First-principles data

1. Zr2TaSb in P4/mmm: DFT (r2SCAN) volume 21.1 Å³/atom
2. MnCoZn2 in P4/mmm: MACE-MPA-0 (machine-learned potential) volume 13.1 Å³/atom
3. Hf3Nb3Si2 in R32, 1 + 1 superlattice: MACE-MPA-0 (machine-learned potential) volume 17.5 Å³/atom
4. NbAgIrCu in Pmmm: DFT (r2SCAN) volume 15.4 Å³/atom
5. AlCo2 in Fd-3m: DFT (PBEsol) volume 11.7 Å³/atom
6. Ti2Al3Pt3 in R-3m, 2 + 2 superlattice: r2SCAN+SOC volume 15.2 Å³/atom
7. SrCuGaN in P4/nmm: DFT (PBEsol) volume 16.8 Å³/atom
8. Y2Ni2Cu2ZnCd in Pc, 2 + 2 superlattice: DFT (PBEsol) volume 17.1 Å³/atom